First-principles data

Formula	Case	Functional	Remark	Activation barrier from the adsorbed reactant [eV]
reaction Rh(C2H4)2(Cp)* → Rh(C2H4)(Cp)* + C2H4* on Rh(111) precovered with 7.6 CO per nm²	cell cross-section 1.57 nm^2	RPBE//rev-vdW-DF2	the reactant is unbound in this method, so this means little	2.70
HCOO* → HCO* + O* on Ir(100)	-	RPBE//rev-vdW-DF2	-	0.95